C2GeNb3(10-10) slab (P6_3/mmc) / r²SCAN / r2SCAN E_ads(H2O, molecular): -0.72 eV
Ir-Zn-Ga-Al compound Ir6ZnGa4Al (Immm), (001) surface plane / r²SCAN / r2SCAN E_ads(H2O, molecular): -0.27 eV